We ran r²SCAN on trigonal Al₂NAs in P3m1, No. 156 and found that its average DOS within approximately ±0.4 eV of the Fermi level is 0.216 states/eV per atom.

When MoAl5 in P6322 (+1% uniaxial strain along [0001]) is calculated with r²SCAN, the average DOS within approximately ±0.4 eV of the Fermi level is 0.185 states/eV per atom, the strain energy is 1.321 meV per atom and the uniaxial stress (+ tensile, − compressive) is 2.707 GPa.

We ran GGA-PBE on hexagonal Nb₅N₆ in P6₃/mcm, No. 193 (-1.5% biaxial strain in the (10-10) plane) and found that its average DOS within approximately ±0.4 eV of the Fermi level is 0.286 states/eV per atom, its strain energy is 8.996 meV per atom and its average in-plane stress (σxx + σyy)/2 (tensile > 0) is -8.475 GPa.

When orthorhombic HfZrRe₂Si₂ in Amm2, No. 38 is calculated with GGA-PBE, the average DOS within approximately ±0.4 eV of the Fermi level is 0.262 states/eV per atom.

When rhombohedral ZrTi₄V₂N₇ in R3m, No. 160 (+2% biaxial strain in the (0001) plane) is calculated with WC, the average DOS within approximately ±0.4 eV of the Fermi level is 0.565 states/eV per atom.

We ran r2SCAN+SOC on orthorhombic AgCu₅Al₆ in Pmmm, No. 47 and found that its average DOS within approximately ±0.4 eV of the Fermi level is 0.253 states/eV per atom.

We ran TPSS on trigonal W₃Mo₅N₈ in P3̄m1, No. 164 (remark: doubtful: the cells may differ in a second way, such as a distortion that only some of them made, so their differences needn't come from the stated change) and found that its average DOS within approximately ±0.4 eV of the Fermi level is 0.445 states/eV per atom.

We ran rSCAN on orthorhombic Fe₆Co₅Ni in Pmmm, No. 47 and found that its average DOS within approximately ±0.4 eV of the Fermi level is 0.629 states/eV per atom, its spin polarization near the Fermi level is -58.05 % and its maximum spin magnetic moment on a single atom is 2.981 μB.